Calculated properties

crystal  space group  case  theory  remark  result
clean (110)-oriented GaAs surface  -  surface As atom (bonded to 3 Ga, and to Hf of the adsorbate; 0.1 Å below the adsorbate-free surface's top heavy atom) beside intact adsorbed Hf(NMe2)4, adsorbed at an areal density of 0.74/nm²  PBEsol ΔSCF on r2SCAN+rVV10 geometries  its lab check passed, but had no case like this  arsenic 3d5/2 core-electron binding energy shift (ΔCEBE) from the same level in the substrate -0.33 eV
dinickel silicide  Pnma  Be in solid solution, chemical potentials bounded by the elemental phases or spontaneous vacancy formation, competing compounds not considered  PBEsol on r2SCAN geometries  not checked against measurements  activation energy for interstitial diffusion at equilibrium under Ni-rich conditions, referenced to the most stable site 4.14 eV; activation energy for interstitial diffusion at equilibrium under Si-rich conditions, referenced to the most stable site 2.98 eV
In-Zn-O in the amorphous phase (In:Zn at. ratio 2:1)  -  In atom (bonded to 5 O; to 6 O without the defect; 2.10 Å from the defect) at an O vacancy with one H 3.1 Å away (charge -1; as H on metal; the missing O was bonded to 3 In; the metals nearest to the vacant site are In at 1.5 Å, In at 2.1 Å, In at 2.4 Å, Zn at 2.4 Å and In at 3.6 Å)  r²SCAN  not checked against measurements; a learned potential made the glass; it may ionize in a larger cell; metals trap two of the electrons, and in HSE06 such forms are almost never as stable as charge +1; includes a lasting rearrangement of the glass; without the cell's charged background, about 0.2 eV higher per unit of positive charge; with the core hole its sign may differ  ΔE_B(In 1s, initial state) with respect to the pristine-film In average 0.28 eV; initial-state ΔBE(In 1s) vs. the same atom without the defect 0.41 eV
ligand exchange between [TaF(OH)5]⁻ and HF yielding [TaOF2(OH)2(H2O)]⁻ and H2O in aqueous solution  -  -  r2SCAN-D4/SMD//B3LYP-D4 with 12 explicit outer waters  not checked against measurements, and ωB97M-V/SMD's mean absolute error on binding constants is 2.5 log units  log K at 25 °C 7.6
Cl adsorbed on clean Rh(100), coverage 10.5 nm⁻²  -  cell area 1.15 nm²  r2SCAN+rVV10  its electronic state is in doubt; r2SCAN+rVV10's magnetism here may be an artefact  ⟨q_Bader⟩, added Cl, CN_Rh = 2 -0.41 e; d_Cl-Rh (avg.), added Cl bound to 2 Rh 2.386 angstrom
first saddle point on the reaction path for Sc–N bond rupture by HCl in water-solvated ScCl2(H2O)-NHSc(OH)2(H2O) (cluster model for ScN)  -  3 further explicit waters, etchant at 1 mol/L, its parts already together, a path on which the metal first binds the new group; at this point: Sc-Cl forms  ωB97M-V/SMD//B3LYP-D4  -  Wiberg index of the scissile Sc–N bond to the leaving group 0.47; intrinsic atomic orbital partial charge on the central scandium atom 1.16 e; intrinsic atomic orbital (IAO) charge of the departing nitrogen -1.00 e; WBI of the forming Sc–Cl bond 0.09
substitutional boron on an niobium site in a-Ni60Nb40  -  mean value over the sites sampled  PBEsol on r2SCAN geometries  not checked against measurements; a learned potential made the glass; only 2 sites gave a value  formation energy of the substitutional atom, bulk B and Nb references 1.24 eV
EtOH adsorbed on α-cristobalite SiO2(101) with 4.9 OCH3 per nm²  -  coverage 0.61 per nm², intact  r2SCAN+rVV10  distant slab atoms move, so it may depend on the cell's size  d_min(H_ads···O_surf), nonbonded 2.33 angstrom
amorphous In-Ga-Zn-O (In:Ga:Zn = 1:4:1)  -  In atom (neighbours O at 2.09, 2.11, 2.15, 2.23 and 2.25 Å; nearest metal Zn at 3.19 Å; 4.91 Å from the defect) at an O vacancy holding one H (charge 0; as H on metal; the missing O was bonded to 1 In and 2 Ga; nearest metals Ga at 1.7 Å, Ga at 1.9 Å, In at 2.4 Å, Ga at 3.4 Å and Zn at 3.5 Å)  LAK on r2SCAN geometries  not checked against measurements; a learned potential made the glass; it may ionize in a larger cell; the isotropic part lacks core polarization; this form is never the stable one in HSE06  ¹¹⁵In hyperfine tensor average (A_xx + A_yy + A_zz)/3 197 MHz; principal ¹¹⁵In hyperfine coupling constant of least magnitude 193 MHz; ¹¹⁵In A-tensor principal value (middle by absolute value) 194 MHz; largest-magnitude principal value of the ¹¹⁵In hyperfine tensor 203 MHz
silicon (100) surface in the 2×1 reconstruction with one fluorine atom bonded to each dimer atom  -  surface Si atom (bonded to F and 2 Si, and to O of the adsorbate; 1.4 Å below the adsorbate-free surface's top heavy atom; one of 3 alike) beside reacted RuO4 (split into O2Ru (on Si) and 2 × O (on Si)), adsorbed at an areal density of 0.85/nm²  PBEsol ΔSCF on r2SCAN+rVV10 geometries  its lab check passed, but had no case like this; other products may be lower  Si 2p3/2 BE (vs. E_vac of the adsorbate-free surface, one-point calibration to experiment) 107.34 eV; silicon 2p3/2 core-electron binding energy shift (ΔCEBE) from the same level in the substrate 1.70 eV
baddeleyite-type hafnium(IV) oxide  -  N–Zr defect pair (N(O)–Zr(Hf)), charge 0, spin 1/2, on the O site with 3 Hf at a mean 2.08 Å, about C1 symmetry, nucleus: Hf with 6 O at 2.06 to 2.26 Å and 1 N at 2.11 Å, 2.11 Å from the atom with the most spin  DD-PBE0 on HSE06 geometries  this charge is never the stable one  Voronoi spin population of the atom 0.006 electrons
Co in place of one Ru atom 0.3 Å below the Ru(10-11) surface  -  -  r2SCAN+rVV10 on rescaled rev-vdW-DF2 geometries  the same calculation in rev-vdW-DF2 missed its lab check on pure metals  substitutional formation energy referenced to ferromagnetic solid Co and to solid Ru 0.14 eV
additional H atom in a-W2C  -  average over structural realizations, tunnelling omitted  RPBE + harmonic transition-state theory on rescaled r2SCAN geometries and vibrations  not checked against measurements; for H in metallic glasses such barriers are mostly above the measured ones; a learned potential made the glass; may be off by several orders of magnitude  log₁₀ D (D in m²/s) at 25 °C -21.4; log₁₀ D (D in m²/s) at 100 °C -18.4; log₁₀ D (D in m²/s) at 400 °C -13.0
Ge4Se3S  P-1  Br on S's site, an ordered alloy  DD-RSH-CAM + a hydrogenic model with r2SCAN's band mass  this method missed its lab check  (0/+) level relative to the valence band maximum 1.40 eV; (0/+) level's depth below the conduction band minimum 0.01 eV
the aqueous equilibrium [GeF(H2O)2]⁺ + F⁻ ⇌ [GeF2(H2O)] + H2O  -  -  DLPNO-CCSD(T)/CBS//B3LYP-D4 plus ωB97M-V/SMD solvation with no outer waters  the same calculation in ωB97M-V/SMD missed its lab check; the method's mean absolute error on like measurements is 9.5 log units  base-10 logarithm of the binding constant K at 25 °C 25.5
polar orthorhombic (Pca21) HfO2 with Al on 6.25% of the cation sites and Ta on 6.25% of the cation sites  -  ε = -2% (biaxial), (001) film, Hf28Al2Ta2O64 SQS supercell, uniform P reversal, oxygen moving across the cation planes via a Pbcm structure  PBEsol  not checked against measurements  polarisation switching barrier 140.9 meV per formula unit; energy of the switched state relative to the initial state, with the dopant sites unchanged 1.0 meV per formula unit; spontaneous polarisation along c, taken as half the switched charge 71.1 μC/cm2
gas-phase oxidative addition Ir(MeCp) + GeH4 → IrH(GeH3)(MeCp)  -  -  ωB97X-D3(BJ)  -  Ir Hirshfeld charge (first reactant) 0.03 e; reacting Ge-H bond distance in reactant 2 1.53 angstrom; Ge–H Mayer bond order in the second reactant (reacting bond) 0.96; Ge Hirshfeld charge (reactant 2) 0.24 e
Mo(PF3)6 adsorbed on Si-terminated tetragonal MoSi2(112) precovered with 1.8 PF3 per nm²  -  1.65 nm² cell  optB88-vdW//rev-vdW-DF2  the same calculation in rev-vdW-DF2 missed its lab check on clean surfaces; the layer rearranges into a lower form than its reference  adsorption energy E_ads (negative = bound) -0.96 eV; ΔE_ads relative to the clean surface (positive = weaker adsorption) -0.23 eV
bixbyite diindium trioxide  -  Ga–Mo defect pair (Ga(In)–Mo(In)), charge +1, spin 1, on the In site with 6 O at a mean 2.18 Å and the In site with 6 O at a mean 2.19 Å, about C1 symmetry, nucleus: Mo with 6 O at 2.00 to 2.17 Å, part of the defect and with the most spin  DD-PBE0 on HSE06 geometries  -  Voronoi spin population of the atom 1.622 electrons
ordered Hf0.5Zr0.5O2  Pc  Si–W defect pair (Si(Hf)–W(Hf)), polar orthorhombic phase, Hf and Zr in alternate (001) planes, charge -1, spin 3/2, about C1 symmetry, nucleus: Hf with 7 O at 2.04 to 2.31 Å, 3.44 Å from the atom with the most spin  PBEsol on HSE06 geometries  hardly checked against measurements for such a metal; the isotropic part lacks core polarization  ¹⁷⁷Hf isotropic hyperfine parameter a_iso 6.29 MHz; ¹⁷⁷Hf anisotropic hyperfine parameter b (A∥ = a + 2b) 0.21 MHz
gaseous AlCl2(OtBu)  -  name: (tert-butoxo)dichloroaluminium  G0W0@ωB97X-D3(BJ)//ωB97X-D3(BJ)  not checked against measurements  IE of occupied level 14, numbered from the top with degenerate levels merged 19.1 eV; IE of occupied level 15, numbered from the top with degenerate levels merged 22.7 eV; IE of occupied level 16, numbered from the top with degenerate levels merged 25.2 eV; IE of occupied level 17, numbered from the top with degenerate levels merged 25.2 eV; IE of occupied level 18, numbered from the top with degenerate levels merged 30.8 eV
reaction C6H6* → cyclo[CCHCHCHCHCH]* + H* on Si-terminated tetragonal WSi2(112) precovered with 14.5 Si per nm²  -  A = 1.24 nm²  harmonic transition-state theory on rev-vdW-DF2  this method missed its lab check on clean surfaces' barriers; the layer rearranges into a lower form than its reference; an adsorbed state may be short-lived; the search may have missed a lower arrangement of the layer  log10 k_f(200 °C) in s⁻¹ 3.5; log10 k_f(300 °C) in s⁻¹ 5.3; log10 k_f(400 °C) in s⁻¹ 6.5
monoclinic ZrO2  P21/c  Nb on Zr's site next to a vacancy of O, charge -2, spin 1/2, on the O site with 4 Zr at a mean 2.21 Å, about C1 symmetry, nucleus: Zr with 6 O at 2.11 to 2.24 Å, 3.12 Å from the atom with the most spin  HSE06  -  Voronoi spin population of the atom -0.020 electrons; s-projected spin magnetization within the atom's PAW sphere -0.001 electrons; d-projected spin magnetization within the atom's PAW sphere -0.016 electrons
shorted FeCAP made of (111)-oriented Pca21 HfO2 and Co(0001) electrodes  -  monodomain layer 6 cation planes thick, abrupt junctions, hcp Co strained to be commensurate with it, P taken as the difference from cubic fluorite  LDA on r2SCAN+rVV10 geometries  the same calculation in r2SCAN+rVV10 missed its lab check; an electrode reconstructed; includes any change in the interface's bonding  change in the interfacial barrier E_C − E_F on ferroelectric switching (P away from minus toward the electrode) -0.08 eV